Computed values

Task: estimate the rev-vdW-DF2 result for Si adatom on Rh(100) (remark: this method missed its lab check).
Answer: formation energy relative to SiH4(g) and H2(g) -2.27 eV

Q: What does r²SCAN give for Ru (space group Fm-3m) (in compression along [100], other stresses relaxed) (remark: run without spin, though a magnetic state lies lower at the highest stress)?
A: The σ_true (compression positive) at compressive strain ε = 0.8% is 2.73 GPa, the σ_true (compression positive) at compressive strain ε = 2% is 6.87 GPa, the σ_true (compression positive) at compressive strain ε = 4% is 14.6 GPa, the σ_true (compression positive) at compressive strain ε = 6% is 23.4 GPa and the σ_true (compression positive) at compressive strain ε = 8% is 32.4 GPa.

Q: What does RPBE//rev-vdW-DF2 give for the AlClI* → AlCl* + I* step on a η2-CuAl(001) slab with Al/Cu termination, Miller indices referred to axes b < c < a (remark: this method puts whole depositions too far uphill)?
A: The ΔE of reaction with adsorbates at infinite separation is -0.06 eV.

Q: What does GGA-PBEsol give for the band of the Ge-Si stretch of Si bonded to three C and Ge (one mode per cell) at the reacting site after the step Ge-H* + SiMe3(NMe2) → Ge-SiMe3* + HNMe2 on 2×1-reconstructed (100) face of germanium with one hydrogen atom chemisorbed on every dimer atom (1.3 nm² per periodic cell) (remark: not checked against measurements; the product may have lower forms; rough, from few k-points)?
A: The IR intensity per cell summed over both in-plane directions is 10 km/mol.

Task: estimate the HSE06 on r²SCAN geometries result for the O atom (of those within 4 Å) whose 1s level changes most at an O vacancy holding one H (charge -1; with two electrons trapped on metals) in amorphous InGaZnO4 (remark: such values missed their lab check; a learned potential made the glass; most sites may ionize in a larger cell; some sites aren't minima in HSE06; some sites include a lasting rearrangement of the glass; most sites are probably less stable than at charge +1).
Answer: average magnitude of C_Q = e²qQ/h for ¹⁷O across 66 sites 4.00 MHz, lowest absolute value of C_Q(¹⁷O) across 66 sites 1.24 MHz, unsigned ¹⁷O QCC (C_Q), max. over 66 sites 6.53 MHz, 1σ variation over 66 sites in the unsigned ¹⁷O NMR quadrupolar coupling C_Q 1.28 MHz, absolute value of C_Q(¹⁷O), averaged over the 6 sites with 2 Ga + 1 Zn coordination 4.64 MHz and absolute value of C_Q(¹⁷O), averaged over the 5 sites with 1 Ga + 2 Zn coordination 4.16 MHz

Q: What does GGA-PBEsol give for 5-atom Sb cluster on clean Si(100), p(2×2) asymmetric-dimer reconstruction (adsorbed without reacting with the surface) (remark: the same calculation in r2SCAN+rVV10 missed its lab check)?
A: The E(heaped or upright) − E(flat-lying) is 0.31 eV.

Task: estimate the ωB97M-V with measured sublimation enthalpies result for the reaction MoO2(acac)2(g) + 11/2 O2(g) → Mo(s) + 10 CO(g) + 7 H2O(g) (acac: acetylacetonate) (remark: this method missed its lab check).
Answer: 298 K reaction enthalpy -16.15 eV

Q: What does r²SCAN+rVV10 give for polar o-ZrO2 with 12.5% of the cations replaced by Gd and 3.12% of the O sites left vacant as compensation (in-plane cell vectors of the polar phase's (001) plane scaled by 0% biaxial strain, own orientation of lowest energy, one special quasi-random Zr28Gd4O62 cell) (remark: not checked against measurements; a more distorted form of the stress-free polar phase is lower)?
A: The relative energy with respect to the ferroelectric Pca2_1 film is 0.0 meV per formula unit.

Task: estimate the HSE06 on r²SCAN geometries result for GaSb (F-43m) with Te on 6.25% of the Sb sites (1.1×10²¹ cm⁻³) (periodic array of neutral dopants, at the undoped r2SCAN+rVV10 lattice, no spin-orbit coupling) (remark: not checked against measurements).
Answer: band velocity renormalization v/v_undoped at the Fermi surface (corrected for Brillouin-zone folding) 0.98, band-unfolding weight on the Fermi surface 93 %, relative Te weight in the band's Fermi-surface states 5.4 % and replaced-atom character of the undoped band at the Fermi surface 3.3 %

Q: What does HSE give for the Li–Li complex (Li_i–Li_Ga) in hexagonal gallium nitride (charge +1, spin 1, about Cs symmetry, nucleus: Li with 4 N at 1.96 to 2.15 Å, 1 Li at 2.09 Å and 3 Ga at 2.48 to 2.51 Å, part of the defect, 2.0 Å from the atom with the most spin)?
A: The p-orbital spin population in the atom's PAW sphere is 0.005 electrons.

Task: estimate the ωB97X-D3(BJ) result for an intermediate in the gas-phase ligand-exchange reaction Ru(CH3)2Cl2 + Al(CH3)3 → Ru(CH3)3Cl + Al(CH3)2Cl (triplet, both the breaking and the forming bonds present).
Answer: ΔS(298 K, 1 bar) relative to separated reactants -195.0 J/(mol K), length of the additional Ru-Al bond between the two reactants 2.54 Å, Ru–Al Mayer BO (additional inter-reactant bond) 0.29, length of the additional Ru-C bond between the two reactants 2.63 Å, Ru–C Mayer BO (additional inter-reactant bond) 0.24 and Hirshfeld fragment charge (first reactant) -0.05 e

Q: What does DFT-LDA give for PtSSe (S-Pt-Se upward) on ZrS2, AbC AcB stacked heterobilayer (registry given bottom first, anions in caps, strained to a shared lattice constant a) (remark: not checked against measurements)?
A: The Ev vs. top-surface vacuum level is -5.519 eV and the conduction band edge Ec relative to the vacuum level on the upper side is -4.950 eV.

Q: What does rev-vdW-DF2 give for the reaction H2* → 2 H* on Si-terminated IrSi(011) (axes b < a < c) precovered with 12.7 H per nm² (1.57 nm² cell) (remark: DFT didn't follow the whole path)?
A: The transition-state H–H bond length for the bond being broken is 0.77 Å, the absolute value of the transition-state imaginary frequency, frozen slab is 271 1/cm, the total net Bader charge of the adsorbed species in the TS geometry is 0.02 e and the change in forward activation energy on including zero-point energy is 0.02 eV.

Task: estimate the RPBE on r²SCAN geometries result for Hf migration by the vacancy mechanism in ZrN (space group Fm-3m) (on Zr's site, paired with a vacancy of Zr) (remark: not checked against measurements; activation energies built on it missed their lab check).
Answer: activation energy for migration in three dimensions 4.24 eV and highest transition-state energy among the impurity hops, referenced to the ground-state impurity–vacancy complex 4.24 eV

Q: What does binary-encounter-Bethe (BEB) theory on G0W0 levels//ωB97X-D3(BJ) give for gaseous Ge(NCO)4 (name: tetrakis(isocyanato)germane) (remark: not checked against measurements)?
A: The electron-impact total ionization cross section (TICS) at 100 eV is 19.8 Å², the electron-impact total ionization cross section (TICS) at 200 eV is 16.9 Å², the electron-impact total ionization cross section (TICS) at 500 eV is 10.5 Å² and the electron-impact total ionization cross section (TICS) at 1000 eV is 6.51 Å².

Task: estimate the r²SCAN ΔSCF on r²SCAN+rVV10 geometries result for a C atom (bonded to 2 O and C, and to C of the surface) of intact adsorbed acetic acid on hydrogen-free diamond(100) (2×1) symmetric-dimer surface (adsorbate coverage of 0.99 per nm²) (remark: not checked against measurements; a lower magnetic state wasn't used; at best metastable, as a reacted form is lower).
Answer: C 1s binding energy minus that of C bonded to 2 O and C in gaseous AcOH -2.24 eV, ΔBE_initial-state(C 1s) vs. C bonded to 2 O and C in AcOH(g) 0.31 eV and C 1s final-state shift vs. C with 2 O and one C as nearest neighbors in AcOH vapor -2.55 eV